Computed values

1. MnPd2F6 in P-31m: PBE0 calculated minimum direct energy gap 3.66 eV, D_calc 5.23 g/cm^3
2. CaMnTc2O6 in Pc: r2SCAN+U calculated minimum direct energy gap 1.44 eV
3. K4Se3 in R-3m: r2SCAN+rVV10 calculated minimum direct energy gap 1.72 eV
4. Ca2TiO4 in P21/c: r2SCANh calculated minimum direct energy gap 5.77 eV, D_calc 3.39 g/cm^3, formation energy with respect to competing phases 56 meV atom⁻¹
5. PrInN2 in Pna21: GGA-PBEsol (remark: 4f levels left out) calculated minimum direct energy gap 1.40 eV
6. Fe2(PO4)Cl in I41/a: r2SCAN+U calculated minimum direct energy gap 2.45 eV
7. delafossite CuFeO2 in R-3m: r2SCAN+U+rVV10 calculated minimum direct energy gap 1.03 eV
8. PdICl in P-1: HSE06 calculated minimum direct energy gap 1.96 eV
9. SnCl2 in Pmc21: r2SCAN+rVV10 calculated minimum direct energy gap 2.58 eV [measured: SnCl2 (Pnma): band gap = 3.9 eV]
10. CsCa2InBr6 in R3: HSE06 calculated minimum direct energy gap 4.43 eV
11. MnF4 in I41md: r2SCAN+U calculated minimum direct energy gap 2.35 eV
12. HfMoO4(TeO3) in P3m1: HSE06 calculated minimum direct energy gap 5.05 eV